Calculated properties

Calculations on the reaction C4H11Si* → C4H9* + H2Si* at a full inhibitor layer of butylsilane (bound by SiH3(nBu) → SiC4H11* + ½ H2; 4.7 per nm²) on clean W(110) (slab cell with a surface area of 1.48 nm²) with r2SCAN+rVV10 yield a Bader charge of the reacting W atom at the transition state of 0.42 e, a Bader charge of the reacting Si atom at the transition state of 1.15 e and a Bader charge of the reacting C atom at the transition state of -0.42 e.